Computed values

At the r²SCAN+SOC level, TaMo6 (R-3m) (+2% biaxial strain in the (0001) plane, other dimensions held) shows a density of states N(E) averaged over approximately E_F ± 0.2 eV of 0.491 states/eV per atom, an E(ε) − E(0) of 22.24 meV/atom and an average of the two in-plane principal stresses (tension taken as positive) of 10.67 GPa.

At the vdW-DF2 level, YIn2Al (P4/mmm, #123) (remark: doubtful) shows a density of states N(E) averaged over approximately E_F ± 0.2 eV of 0.465 states/eV per atom and a Fermi velocity averaged over the Fermi surface of 6.925 10⁵ m/s.

According to r²SCAN+rVV10, Sc2Zr2FeRuCo2 (I4mm, #107) (+2.4% equibiaxial strain in (001)) has a density of states N(E) averaged over approximately E_F ± 0.2 eV of 0.391 states/eV per atom, an E(ε) − E(0) of 18.84 meV/atom and an average of the two in-plane principal stresses (tension taken as positive) of 7.763 GPa.

According to DFT-LDA, KBaTi2O6 (Pmm2) (remark: doubtful) has a density of states N(E) averaged over approximately E_F ± 0.2 eV of 0.527 states/eV per atom.